{"compound": "SrMg2Zn2", "space_group": "I4/mmm", "system": "(100) surface, 13.3 Å film", "method": "HSEsol", "theoretical band gap [eV]": 0.00}
{"compound": "Ca4Au2Ge", "space_group": "R-3m", "method": "PET-OMat-S (machine-learned potential)", "average volume per atom [Å^3/atom]": 27.3}
{"compound": "monoclinic ordered BiSe0.5S1.5", "space_group": "Cm", "method": "rev-vdW-DF2", "remark": "doubtful", "electron effective mass [m0]": 0.34}
{"compound": "MgZrO3", "space_group": "R-3", "method": "HISS", "theoretical band gap [eV]": 7.17}
{"compound": "In4NP2As", "space_group": "Pm", "system": "Se substituting for As, 1 in 4", "method": "DFT (r2SCAN)", "lattice constant a [Å]": 7.011, "unit-cell edge length b [Å]": 4.055, "cell parameter along the c axis [Å]": 7.076, "average distance from the dopant site to its 4 nearest neighbors [Å]": 2.702, "relative change in volume per atom [%]": 0.478}
{"compound": "monoclinic Hf6CuZn5", "space_group": "C2/m", "system": "Au-on-Zn substitution (site 1 of 3), sublattice concentration 1/10", "method": "PET-OMat-S (machine-learned potential)", "substitutional energy [eV]": -0.32}
{"compound": "trigonal Ba2SeH2", "space_group": "P-3m1", "method": "rev-vdW-DF2", "theoretical width of the largest electronic gap close to E_F [eV]": 1.888, "theoretical energy gap between occupied and unoccupied states [eV]": 1.888}
{"compound": "LaRhSn2", "space_group": "Cmcm", "method": "HSE12s", "DOS near E_F (about ±0.2 eV) [states/eV per atom]": 0.372}
{"compound": "monoclinic Cd3Hg3S2Te4", "space_group": "Pm", "system": "neutral Cu interstitial defect, 24-atom supercell", "method": "hybrid DFT (HSE06)", "theoretical width of the largest electronic gap close to E_F [eV]": 0.365, "theoretical energy gap between occupied and unoccupied states [eV]": 0.000}
{"compound": "triclinic BiInTe3", "space_group": "P-1", "system": "neutral vacancy on the Te sublattice (next to 1 In), 30-atom supercell, elemental reference states", "method": "r²SCAN+D3(BJ)", "defect formation energy [eV]": 0.81}
{"compound": "In3Ga3AlP7", "space_group": "R3m", "method": "DFT (r2SCAN)", "lattice constant a [Å]": 3.992, "cell parameter along the c axis [Å]": 68.75}
{"compound": "hexagonal Ti3Ta2Ge3", "space_group": "P63/mcm", "system": "neutral vacancy on the Ge sublattice, 32-atom supercell", "method": "DFT (r2SCAN)", "mean outward displacement of first-shell atoms from the defect site [Å]": -0.056, "maximum atomic displacement in the host lattice [Å]": 0.272}
{"compound": "rhombohedral InAl3PAs3", "space_group": "R3m", "method": "DFT (r2SCAN)", "formation energy [eV per atom]": -0.57}
{"compound": "ScInGaN3", "space_group": "C2/m", "system": "neutral Sc vacancy, 24-atom cell, from the pure elements", "method": "MACE-MPA-0 (machine-learned potential)", "defect formation energy [eV]": 6.03}
{"compound": "rhombohedral La2BiTe", "space_group": "R-3m", "system": "(11-20) surface plane, 6.9 Å thick layer", "method": "DFT (r2SCAN)", "workfunction [eV]": 3.11}
{"compound": "ZrPtSe4", "space_group": "C2/m", "system": "sheet, 1 layer", "method": "r²SCAN+rVV10+SOC", "theoretical minimum direct band gap [eV]": 0.797}